TaGa₂Ag (Fmmm, orthorhombic) was studied in GGA-PBE, where its density of states within about 0.4 eV of the Fermi energy equals 0.849 states/eV per atom.
Gd substituting for La in CsCl-type LaZn (Pm-3m) (1 in 16) was studied in r2SCAN meta-GGA, where its density of states within about 0.4 eV of the Fermi energy equals 0.877 states/eV per atom, its near-EF spin polarization equals 0.07 %, its net spin magnetization integrated over the cell equals 7.216 μB and its max. atomic spin moment ms equals 7.371 μB.
Within DFT-LDA, Zn substituting for Al in Cr3Si-type Nb₃Al (12.5% Zn) is found to have a density of states within about 0.4 eV of the Fermi energy of 1.265 states/eV per atom.
Within GGA-PBE, TaSi3C4 (P3m1) is found to have a density of states within about 0.4 eV of the Fermi energy of 0.226 states/eV per atom.
Within DFT-LDA, neutral Si on the C site in CSi₇ (Amm2, orthorhombic) (32-atom cell) is found to have a density of states within about 0.4 eV of the Fermi energy of 0.081 states/eV per atom.
Within GGA-PBE, Pt₂Co₂Cu₁₁Ni (I4/mmm, tetragonal) is found to have a density of states within about 0.4 eV of the Fermi energy of 0.805 states/eV per atom, a near-EF spin polarization of -55.19 %, a max. atomic spin moment ms of 1.635 μB and an energy relative to the composition-weighted average of PtCoNi₆ and PtCoCu₆ in their P4/mmm forms of 4.560 meV per atom.
Al substituting for Si (site 3 of 6) in Si₆Ge₅Sn (P3m1, trigonal) (5.56% Al) was studied in DFT-LDA, where its density of states within about 0.4 eV of the Fermi energy equals 0.091 states/eV per atom.
C11b Cr₂Al (I4/mmm, tetragonal) was studied in GGA-PBE, where its density of states within about 0.4 eV of the Fermi energy equals 0.799 states/eV per atom.
Within r2SCAN meta-GGA, Pt₅Ga₃ (Cmmm, orthorhombic) is found to have a density of states within about 0.4 eV of the Fermi energy of 0.290 states/eV per atom.
Within GGA-PBEsol, Co substituting for Ni in MoNiP (P-62m) (1 in 9) is found to have a density of states within about 0.4 eV of the Fermi energy of 0.642 states/eV per atom.
Al substituting for Zr in ZrNbS3Te (P3m1) (1 in 4) was studied in rev-vdW-DF2, where its density of states within about 0.4 eV of the Fermi energy equals 0.475 states/eV per atom.
Ni substituting for Zn in Ta2ZnS4 (P-3m1) (1 in 4) was studied in MS2 (remark: doubtful), where its density of states within about 0.4 eV of the Fermi energy equals 0.182 states/eV per atom and its near-EF spin polarization equals -43.93 %.
A neutral Al vacancy (site 3 of 6) in TaNb2MoAl12 (Pmmm) (32-atom cell) was studied in GGA-PBEsol, where its density of states within about 0.4 eV of the Fermi energy equals 0.282 states/eV per atom.
Within GGA-PBEsol, CoCuSi₄ (R-3m, rhombohedral) is found to have a density of states within about 0.4 eV of the Fermi energy of 0.286 states/eV per atom.
Bi substituting for Sn in SnSi3Ge4 (P3m1) (1 in 4) was studied in GFN1-xTB (tight binding), where its density of states within about 0.4 eV of the Fermi energy equals 0.166 states/eV per atom.
Within r2SCAN meta-GGA, SnGe (P2₁/m, monoclinic) is found to have a density of states within about 0.4 eV of the Fermi energy of 0.072 states/eV per atom.
Within revPBE, La substituting for Ca in cubic Laves phase CaAl₂ (25% La) is found to have a density of states within about 0.4 eV of the Fermi energy of 0.531 states/eV per atom.
As substituting for Sn (next to 3 Si and 1 Sn) in SiSn (P3m1, trigonal) (1 in 12) was studied in optB88-vdW, where its density of states within about 0.4 eV of the Fermi energy equals 0.232 states/eV per atom.
Within GGA-PBEsol, a neutral missing H atom in ε-HfH₂ (24-atom cell) is found to have a density of states within about 0.4 eV of the Fermi energy of 0.204 states/eV per atom.
Within r2SCAN meta-GGA, Ba3Ti2NbO9 (P-3m1) is found to have a density of states within about 0.4 eV of the Fermi energy of 0.200 states/eV per atom.
Within WC, Al₃Au (Pm-3m, cubic) is found to have a density of states within about 0.4 eV of the Fermi energy of 0.408 states/eV per atom.
Within GGA-PBE, Ti substituting for Nb in NbAs2 (I4/mmm) (20% Ti) is found to have a density of states within about 0.4 eV of the Fermi energy of 0.504 states/eV per atom.
Fe substituting for Rh in RhCuAl₂ (P4/mmm, tetragonal) (25% Fe) was studied in GGA-PBE, where its density of states within about 0.4 eV of the Fermi energy equals 0.366 states/eV per atom, its near-EF spin polarization equals 1.79 %, its net spin magnetization integrated over the cell equals 0.199 μB and its max. atomic spin moment ms equals 0.253 μB.
HfZr₃C₄ (Pm-3m, cubic) was studied in rSCAN, where its density of states within about 0.4 eV of the Fermi energy equals 0.132 states/eV per atom.